compound; space group; system; observed; functional; remark; result
ordered SnS₀.₅Te₀.₅; -; 2D slab; -; DFT-PBE; -; lowest optical phonon at the zone centre (negative if imaginary) -96.59 cm⁻¹
cubic perovskite SrTiO₃; -; -; electronic permittivity = 5.2 (perovskite); DFT-PBE; -; "lowest optical phonon at the zone centre (negative if imaginary) -138.3 cm⁻¹; mean electronic relative permittivity 6.288"
PtCuAl; P3m1, trigonal; -; -; MACE-MPA-0 (machine-learned potential); -; lowest optical phonon at the zone centre (negative if imaginary) 85.65 cm⁻¹
W₂MoSi₆; C222, orthorhombic; -; -; DFT-PBEsol; -; lowest optical phonon at the zone centre (negative if imaginary) 155.8 cm⁻¹
CaGaGeH; P3m1, trigonal; -; -; DFT (r2SCAN); -; lowest optical phonon at the zone centre (negative if imaginary) 143.1 cm⁻¹
KTl₂Bi; Fm-3m, cubic; -; -; DFT-PBEsol; -; lowest optical phonon at the zone centre (negative if imaginary) 60.19 cm⁻¹
PbHgSSe; Pmm2, orthorhombic; -; -; PET-OMat-S (machine-learned potential); -; lowest optical phonon at the zone centre (negative if imaginary) 23.40 cm⁻¹
Al₃PAsSb; P3m1, trigonal; -; -; DFT-PBEsol; -; lowest optical phonon at the zone centre (negative if imaginary) 51.54 cm⁻¹
ordered Si₀.₅Ge₀.₅; P2₁/m, monoclinic; (001) in-plane biaxial strain of -2%; -; Tersoff (force field); -; lowest optical phonon at the zone centre (negative if imaginary) 126.1 cm⁻¹
LaTaO₄; P2/c, monoclinic; -0.5% uniaxial deformation along [001]; -; DFT (r2SCAN); -; lowest optical phonon at the zone centre (negative if imaginary) 101.7 cm⁻¹
ordered Cd₀.₆₂₅Zn₀.₃₇₅S₀.₈₇₅Se₀.₁₂₅; P3m1, trigonal; -; -; PET-OMat-S (machine-learned potential); -; lowest optical phonon at the zone centre (negative if imaginary) 22.66 cm⁻¹
PbCdSe₂; R-3m, rhombohedral; -; -; SevenNet-0 (machine-learned potential); -; lowest optical phonon at the zone centre (negative if imaginary) 24.31 cm⁻¹
PdCoGe₂; Pmn2₁, orthorhombic; -; -; MACE-MPA-0 (machine-learned potential); -; lowest optical phonon at the zone centre (negative if imaginary) 79.75 cm⁻¹
Cs₄ZnCl₆; Im-3m, cubic; at 4.5 GPa; -; DFT-PBEsol; -; "lowest optical phonon at the zone centre (negative if imaginary) 13.12 cm⁻¹; mean electronic relative permittivity 2.842"
4H-SiC; P63mc; -1.2% biaxial strain in the (0001) plane; -; PET-OMAD-S+D3(BJ) (machine-learned potential); -; lowest optical phonon at the zone centre (negative if imaginary) 187.2 cm⁻¹
HfZrNb2O8; Pm; -; -; MACE-MPA-0 (machine-learned potential); -; lowest optical phonon at the zone centre (negative if imaginary) 23.15 cm⁻¹
NaAlSSe; R3m; -; -; DFT (LDA); -; lowest optical phonon at the zone centre (negative if imaginary) 44.82 cm⁻¹
SrPbSn₂O₆; P4/mmm, tetragonal; -; -; DFT-PBE; -; lowest optical phonon at the zone centre (negative if imaginary) -88.28 cm⁻¹
rutile SnO₂; -; (001) plane strained biaxially by +1.5%, remaining dimensions unchanged; -; DFT (LDA); -; lowest optical phonon at the zone centre (negative if imaginary) 89.46 cm⁻¹
VTaO₄; R-3m, rhombohedral; using the LuTaO₄ cell parameters; -; PET-OMat-S+D3(BJ) (machine-learned potential); -; lowest optical phonon at the zone centre (negative if imaginary) -62.98 cm⁻¹
Au₄InBi; R3, rhombohedral; -1.5% uniaxial deformation along [0001]; -; DFT-PBEsol; -; lowest optical phonon at the zone centre (negative if imaginary) -27.09 cm⁻¹
FeSe; -; 2D slab, under an in-plane biaxial strain of +1.6%; -; PET-OMat-S (machine-learned potential); -; lowest optical phonon at the zone centre (negative if imaginary) 125.0 cm⁻¹
SrMgSe2; R-3m; -; -; DFT-PBE; -; lowest optical phonon at the zone centre (negative if imaginary) 108.5 cm⁻¹
MnFeSb2O6; Cm; -; -; MACE-MPA-0 (machine-learned potential); doubtful: it relaxed to a cell whose proportions differ from the given one's by over 8%; lowest optical phonon at the zone centre (negative if imaginary) 61.75 cm⁻¹
β-Li3N; P63/mmc; +0.75% biaxial strain in the (10-10) plane; unstrained Li3N (P6/mmm): refractive index = 2.12 (at 589 nm); DFT (LDA); -; "lowest optical phonon at the zone centre (negative if imaginary) 237.7 cm⁻¹; mean electronic relative permittivity 5.354; long-wavelength refractive index (mean over directions) 2.314"
La₂TiFeO₆; P4/mmm, tetragonal; -; -; PET-OMat-S (machine-learned potential); -; lowest optical phonon at the zone centre (negative if imaginary) -74.22 cm⁻¹
GeSSe; Cc, monoclinic; -; -; DFT-PBE; -; lowest optical phonon at the zone centre (negative if imaginary) 58.47 cm⁻¹
SrHfCo₂Ga₁₀; Pmmm, orthorhombic; -; -; MACE-MPA-0 (machine-learned potential); -; lowest optical phonon at the zone centre (negative if imaginary) 54.99 cm⁻¹
ordered Sc₀.₇₅Al₀.₂₅N; P-43m, cubic; +0.75% uniaxial deformation along [110]; -; SevenNet-0+D3(BJ) (machine-learned potential); -; lowest optical phonon at the zone centre (negative if imaginary) 211.4 cm⁻¹
SnS₂; -; 2D slab; -; DFT-PBEsol; -; lowest optical phonon at the zone centre (negative if imaginary) 192.9 cm⁻¹
ordered TaMoGe₀.₅Si₃.₅; Imm2, orthorhombic; -; -; PET-OMat-S (machine-learned potential); -; lowest optical phonon at the zone centre (negative if imaginary) 130.6 cm⁻¹
wurtzite GaN; P6₃mc, hexagonal; (11-20) in-plane biaxial strain of +3%; -; PBE+D3; -; lowest optical phonon at the zone centre (negative if imaginary) 130.1 cm⁻¹